First-principles data

[PBEsol] AgCo2Al3 in P4/mmm: elastic stiffness constant C33 = 160.0 GPa, elastic stiffness constant C44 = 86.50 GPa, ν (Hill average) = 0.305, polycrystalline longitudinal sound velocity = 6.034 km s⁻¹, aggregate shear-wave velocity VS = 3.198 km s⁻¹, ΘD (elastic) = 454.7 K
[HSE06] TiNbMoPt in F-43m, cubic: N(E) within ~0.2 eV of EF = 0.736 states/eV per atom, ⟨vF⟩ = 3.927 10⁵ m/s, G_VRH = 90.94 GPa, Hill-averaged Young's modulus = 240.7 GPa, elastic stiffness constant C11 = 361.4 GPa, elastic stiffness constant C12 = 159.7 GPa
[vdW-DF-C09] ordered In0.25Ga0.75As0.25Sb0.75 in P3m1, trigonal: atomic volume = 29.3 Å³ per atom
[TM] ordered Zr0.5Ti0.5Si in Pmc2_1, orthorhombic: N(E) within ~0.4 eV of EF = 0.368 states/eV per atom